{"compound": "Rh3Hf5", "space_group": "P63/mcm", "method": "DFT-r2SCAN", "total magnetic moment per atom [Bohr magnetons per atom]": 0.00}
{"compound": "AuAg2Br6", "space_group": "P21/c", "method": "DFT-r2SCAN", "total magnetic moment per atom [Bohr magnetons per atom]": 0.00}